Simulation summary

When BaSrAsI [R3m, no. 160] (under biaxial strain of -1.6% in the (11-20) plane) is calculated with MACE-MPA-0 (machine-learned potential), the lowest optical phonon at the zone centre (negative if imaginary) is 54.98 cm⁻¹.